DFT results

[LAK on r2SCAN geometries] low-density amorphous InGaZnO₄ (4.75 g/cm³), O atom (bonded to 2 Ga; to 2 Ga and 1 Zn without the defect; 1.91 Å from the defect) at interstitial H (charge +1; as a hydroxyl; nearest metals Ga at 2.5 Å, Ga at 2.7 Å, In at 2.8 Å, Ga at 3.3 Å and Ga at 3.9 Å) (remark: such values missed their lab check; a learned potential made the glass; includes a lasting rearrangement of the glass): ¹⁷O C_Q = -5.99 MHz
[r2SCAN+rVV10] amorphous HfO2 with 6.7 OH per nm², reaction Hf(NMe2)4 → HfC8H24N4(H)* (in which the surface's O-H bond parts, with what it took from the surface in brackets; Hf(NMe2)4 = tetrakis(dimethylamido)hafnium) at a full inhibitor layer of acetylacetone (enol) (bound by Hacac + OH* → C5H7O2* + H2O; 3.3 per nm²), 1.19 nm² cell (remark: not checked against measurements; one patch of a glass that a learned potential made): TS energy relative to separated reactants = 0.26 eV, energy barrier with respect to the adsorbed state = 1.00 eV, ΔE_TS = E_TS(with inhibitor) − E_TS(without inhibitor), best site on each surface = 2.71 eV, ΔE_rxn (separated reactants → adsorbed products) = -0.53 eV
[r2SCAN with HSE06 band edges] monoclinic Al₇InN₈ [Cm], Mo substitutional on In, an ordered alloy: ZPL energy for electron capture by the +2 charge state = 2.72 eV, reorganisation energy λ for electron capture by a centre of charge +2 = 0.67 eV, avg. phonon energy (e⁻ capture at q = +2) = 93 meV, HR factor S, lower limit (e⁻ capture, charge state +2) = 7.2, classical barrier for nonradiative electron capture in the +2 charge state = 1.56 eV, full width at half maximum of the emission band at room temperature for electron capture at charge +2 = 0.60 eV
[CCSD(T)//PBE0-D3(BJ)] the gas-phase reaction Zn(NiPr2)2 → Zn(NiPr2) + NiPr2 (remark: not checked against measurements): reaction enthalpy for bond cleavage at 298 K = 329.2 kJ mol⁻¹
[r2SCAN] Si [Fd-3m], Sb on Si's site at the Lomer edge dislocation, Burgers vector 1/2⟨110⟩, line along ⟨110⟩, glide plane (001), core structure: 5/7 ring, one defect per 15.4 Å of line (remark: the crystal between the cell's cores is strongly sheared): distance between antimony and its closest atom in the bulk, charge +1 = 2.56 Å, Lowdin charge of Sb, bulk defect in charge state +1 = 0.34 e
[r2SCAN] tetragonal rutile SnO₂, P substitutional on O: number of singly occupied orbitals in the +5 charge state = 0.0, number of singly occupied orbitals in the +3 charge state = 0.0, number of singly occupied orbitals in the +1 charge state = 0.0, number of singly occupied orbitals in the 0 charge state = 1, P site-projected magnetic moment inside the PAW augmentation sphere, defect charge 0 = 0.40 μB
[HISS] low quartz (SiO₂), Os substitutional on Si, net spin 2 μB at charge -2 and 3 μB at charge -3 (remark: a lower electronic state was found; an unsure charge correction; such values missed their lab check): emission bandwidth at 0 K for hole capture by a center of charge -3 = 0.61 eV
[rev-vdW-DF2//r2SCAN+rVV10] fluorinated monoclinic HfO2(-111), with 18.3 F per nm², reaction Hf* + 4 F* + 2 Zn(C2H5)2(g) → Hf vacancy + HfF2(C2H5)2(g) + 2 ZnF(C2H5)(g) at a top Hf atom (originally bonded to already come out onto the surface, 6.3 Å from its site, and has 6 F), in a rebuilt form of the surface, 1.31 nm² cell (remark: r2SCAN+rVV10 missed its lab check on which materials etch; the surface has many rebuilt forms, and lower ones may exist; the surface is metastable, as it has a lower form): net reaction energy per atom removed = 4.43 eV
[r2SCAN+rVV10 on rev-vdW-DF2 geometries] clean monoclinic WO₃(001), ordered monolayer of the alcohol C10H5F17O (R-OH → RO* + H*, R = 1H,1H,2H,2H-perfluorodecyl, H* on a surface anion) (remark: not checked against measurements; a small difference, which magnifies errors; at one density or more, protons moved, so the layer isn't quite the equation's product): differential reaction energy per molecule from 1.84 to 3.69 molecules/nm² (negative = favorable) = -2.1 eV
[RPBE//rev-vdW-DF2] HI on Si-terminated TiSi(210) (b < c < a setting) (remark: the same calculation in rev-vdW-DF2 missed its lab check on binding energies): adsorption Gibbs free energy ΔG_ads(T, p) at T = 200 °C and p = 10 Pa, harmonic approximation = 0.89 eV, adsorption Gibbs free energy ΔG_ads(T, p) at T = 300 °C and p = 10 Pa, harmonic approximation = 1.11 eV, adsorption Gibbs free energy ΔG_ads(T, p) at T = 400 °C and p = 10 Pa, harmonic approximation = 1.33 eV
[r2SCAN with HSE06 band edges] beta-Ga₂O₃ [C2/m], Rh substitutional on Ga, on the 4i site with 6 O neighbours at a mean 2.00 Å, in the growth that favours it most, with chemical potentials relative to the elements of 0 eV for Rh and -2.92 eV for Ga (remark: not checked against measurements): defect formation energy ΔH_D,q (q = +2, E_F = E_V) = -2.42 eV, defect formation energy ΔH_D,q (q = +1, E_F = E_V) = -1.67 eV, defect formation energy ΔH_D,q (q = 0, E_F = E_V) = 0.14 eV, formation energy (E_F = E_g/2) = 0.14 eV
[scalar-relativistic MP2] neutral Rh atom interacting with a neutral Lu atom in vacuum, lowest electronic state found, relative to the separate atoms (remark: not checked against measurements; less sure, as one determinant describes the pair poorly; far from CCSD(T), as second order isn't enough): pair potential V(r) at r = 1.5 Å = 10.40 eV, pair potential V(r) at r = 1.6 Å = 3.117 eV
[r2SCAN-D4//ωB97X-D3(BJ)] dissociative attachment process e + SF₂Cl → Cl + SF₂⁻ in the gas phase (remark: not checked against measurements): E_th (thermochemical, 0 K) = -0.12 eV
[RPBE//rev-vdW-DF2] surface step CH₂* + O* → CH* + OH* on the (101̄5) face of ruthenium (remark: not checked against measurements): reaction energy with each species adsorbed separately = -0.17 eV
[rev-vdW-DF2] MoH/Mo(111) adsorption system: q_Bader(ads) = -0.36 e, change in work function due to adsorption of one adsorbate per 1.2 nm² = 0.11 eV, highest-frequency harmonic mode of the adsorbate = 1280 cm-1
[r2SCAN+rVV10] threefold-coordinated (sp²) amorphous BN, one Ne atom, at one cell's lowest site, centred 3.02 Å from the nearest atom of the undisturbed glass, closest contact Ne to B 3.03 Å (remark: not checked against measurements; the glass is a bond-switching model): dissolution energy (referenced to the free gas, negative if favorable) = -0.18 eV, solution-energy zero-point correction ΔE_ZPE = 0.01 eV